Calculated properties

Within r²SCAN+rVV10, C18H12F4 (space group P-1, triclinic) is found to have an effective mass of holes at an angle of 13° to [1−10] of 0.33 m_e, a hole eff. mass (4° from c) of 2.5 m_e and an effective mass of holes at an angle of 21° to [11−1] of 10 m_e.
BaPaZnP3 (space group P21/m) was studied in r²SCAN+rVV10, where its effective hole mass along a direction tilted 5° from the normal to the a–b plane equals 3.1 m_e, its hole effective mass along [010] equals 3.7 m_e and its m_h* (5° from a) equals 4.5 m_e.